Formula  Symmetry  System  Theory  Result
(010)-oriented HfO₄W surface  Cmmm, No. 65  d_slab = 10.5 Å  DFT-PBE  electron work function 3.25 eV
NbO₆Sr₂Ti  I4/m, No. 87  -  DFT-PBEsol  near-Fermi-level density of states (DOS, window half-width ≈ 0.4 eV) 0.210 states/eV per atom
(11-20)-oriented InN₃ScY surface  P3m1, No. 156  d_slab = 8.3 Å  DFT-PBEsol  IP 3.61 eV
(110)-oriented AlAsGeSe surface  P4/mmm, No. 123  d_slab = 11.0 Å  DFT-PBE  electron work function 4.26 eV